According to r2SCAN meta-GGA, a neutral Rh vacancy (5-fold site) in La2Rh3ZnP4 (space group P-4m2) (30-atom cell, from the pure elements) has a formation energy E_f of 2.08 eV.
According to HSE06 hybrid DFT, the neutral point defect O_i in NiCo7B8 (space group #6) (32-atom cell, μi = μi(pure element)) (remark: doubtful: it includes the strain energy of another functional's geometry) has a formation energy E_f of 3.72 eV.
According to r2SCAN+D3(BJ), the neutral point defect Vac_Ga (site 6 of 7) in AlGa7Te4Se4 (space group #156) (48-atom cell, μi = μi(pure element)) (remark: doubtful: a label or description may not fit the structure that was computed) has a formation energy E_f of 1.90 eV.
At the r2SCAN meta-GGA level, the neutral point defect Vac_Pt in Pd2PtZr (space group #123) (32-atom cell, μi = μi(pure element)) shows a formation energy E_f of 2.76 eV.